We ran HSE06 ΔSCF on r2SCAN+rVV10 geometries on an N atom (in C6H18N3Sn; bonded to 2 C and Sn) of the adsorbed product of the step O-H* + Sn(NMe2)4 → O-Sn(NMe2)3* + HNMe2 on hydroxyl-covered m-HfO2(-111) with terminal OH at 2.3/nm², bridging OH at 2.3/nm² and H2O at 2.3/nm² (adsorption density 0.76 nm⁻²) (remark: not checked against measurements; the product may have lower forms) and found that its core-level N 1s binding-energy shift (relative to N bonded to 2 C and Sn in gaseous Sn(NMe2)4) is -1.01 eV.

We ran r2SCAN ΔSCF on HSE06 geometries on an N atom (bonded to 2 Si at 1.72 to 1.76 Å and 1 Ga at 1.97 Å; 0.0 Å from the defect's centre; 1.3 Å into the amorphous Si3N4 from the interface at the metal face (0001) of Al0.25Ga0.75N) at an N dangling bond (backed by two Si and one Ga) (charge +1; 1.3 Å into the amorphous Si3N4 from the interface at the metal face (0001) of Al0.25Ga0.75N) in a stack of Si3N4 on polar-face Al0.25Ga0.75N (remark: atoms' shifts narrowly missed their lab check; one small model of the interface; includes a wider rearrangement of the stack) and found that its core-level N 1s binding-energy shift (relative to the same atom without the defect) is -1.04 eV.

When an N atom (in a molecule with no bond to the surface; bonded to 2 H and N; accepting an H bond from O; one of 2 alike) of intact adsorbed N2H4 on Si(100)-(2×1) with every dimer capped by one OH and one H, the OH groups aligned on one side of the row (adsorption density 0.85 nm⁻²) is calculated with HSE06 ΔSCF on r2SCAN+rVV10 geometries (remark: not checked against measurements; the surface is metastable, as it has a lower form), the core-level N 1s binding-energy shift (relative to N bonded to 2 H and N in gaseous N2H4) is -0.34 eV.

We ran HSE06 ΔSCF on an N atom (bonded to 1 Ge at 1.80 Å and 3 Ga at 2.00 to 2.08 Å; bonded to the added Ge; 1.5 Å into the GaN from the interface at the Ga face (0001) of GaN) at a Ga dangling bond (backed by three N) with Ge in place of the Ga (charge +2; 1.3 Å into the GaN from the interface at the Ga face (0001) of GaN) in a stack of Al2SiO5-on-GaN heterostructure with (0001) substrate orientation (remark: atoms' shifts narrowly missed their lab check; one small model of the interface) and found that its core-level N 1s binding-energy shift (relative to the same atom without the defect) is 1.95 eV.

When an N atom (in C8H21N2Si; bonded to 2 C and Si) of reacted SiH2(NEt2)2 (split into C8H21N2Si (on N and Si) and H (on Si)) on clean β-Si3N4(0001) surface (adsorption density 0.67 nm⁻²) is calculated with r2SCAN ΔSCF on r2SCAN+rVV10 geometries (remark: not checked against measurements; the surface is metastable, as it has a lower form; other products may be lower), the core-level N 1s binding-energy shift (relative to N bonded to 2 C and Si in gaseous SiH2(NEt2)2) is 1.06 eV, the initial-state part of the N 1s shift (relative to N bonded to 2 C and Si in gaseous SiH2(NEt2)2) is 2.28 eV and the final-state (screening) part of the N 1s shift (relative to N bonded to 2 C and Si in gaseous SiH2(NEt2)2) is -1.22 eV.

We ran PBEsol ΔSCF on r2SCAN geometries on Ca on Al's site next to Ti on Al's site in wurtzite AlN [P63mc] (charge 0, atom: N with 1 Ti at 1.85 Å, 2 Al at 1.87 Å and 1 Ca at 2.23 Å, 1.9 Å from the defect) (remark: such values missed their lab check) and found that its core-level N 1s binding-energy shift (relative to the perfect crystal) is -0.24 eV.

When an N atom (bonded to C and N) of intact adsorbed 1,2,4-triazole on a-SiO2 (4.1 F/nm²) (adsorption density 0.69 nm⁻²) is calculated with PBEsol ΔSCF on r2SCAN+rVV10 geometries (remark: not checked against measurements; one small patch, and a learned potential made the glass; the surface is metastable, as it has a lower form), the core-level N 1s binding-energy shift (relative to N bonded to C and N in gaseous triazole) is 0.86 eV.

We ran PBEsol ΔSCF on r2SCAN geometries on a defect pair of cadmium on the gallium site and the gallium self-interstitial in gallium nitride (charge +2, atom: N with 3 Ga at 1.88 to 1.96 Å and 1 Cd at 2.05 Å, 2.1 Å from the defect) (remark: such values missed their lab check) and found that its core-level N 1s binding-energy shift (relative to the perfect crystal) is 0.16 eV.